MgZn3Se4 [P-43m], Sn on Mg's site, an ordered alloy by HSE06 => distance from the Sn atom to its nearest neighbour, Se (charge +2) 2.55 Å, displacement of the Sn atom from the lattice site (charge +2) 0.01 Å, distance from the Sn atom to its nearest neighbour, Se (charge +1) 2.68 Å, displacement of the Sn atom from the lattice site (charge +1) 0.00 Å, distance from the Sn atom to its nearest neighbour, Se (charge 0) 2.81 Å, displacement of the Sn atom from the lattice site (charge 0) 0.04 Å